crystal  space group  case  theory  remark  result
HfN₄Ti₂V  P4mm  Zr atom occupying a Ti lattice site (Zr_Ti) (site 1 of 2), 1 in 8  DFT (PBEsol)  -  ΔE_sub 0.35 eV
LaRh₂Ti₂  I4/mmm  (1 0 0) face, 8.5 Å film  TM  doubtful: it includes the strain energy of another functional's geometry  surface energy γ 1.92 J m-2
Al₃Ga₂In₂N₇  Cm  neutral Al-on-In antisite (Al_In) (site 1 of 2), 28-atom cell  HSE06 hybrid DFT  -  mean outward NN displacement Δr around the defect -0.201 Å; largest displacement of a host atom 0.211 Å
Ta5Mo  P4/mmm  (110) surface, 4.6 Å film  HSE06 hybrid DFT  -  work function Φ 4.70 eV
Hf₆IrSb₂  P31m  neutral vacancy on the Hf sublattice (V_Hf) (13-fold site), 27-atom cell, from the pure elements  DFT (PBEsol)  -  energy of formation 2.65 eV
CCoY  P4₂/mmc  O atom occupying a C lattice site (O_C), 1 in 8  r2SCAN meta-GGA  -  ΔE_sub -4.04 eV
In₄LaPd  Cmcm  (1 1 0) face, 4.4 Å film  HISS  -  work function Φ 3.86 eV
As₂CaFeNi  I4̄m2  (1 0 0) face, 6.0 Å film  DFT (PBEsol)  not the ground state  magnetization M 0.33 Bohr magnetons per atom